Computed values

DFT (r2SCAN) predicts that Ca4Pd (Ibam) has a minimum calcium–palladium bond distance d_min of 2.99 Å.
DFT (r2SCAN) gives Y5Mg (P4/mmm, tetragonal) a minimum yttrium–magnesium bond distance d_min of 3.31 Å and a minimum Y–Y interatomic distance of 3.54 Å.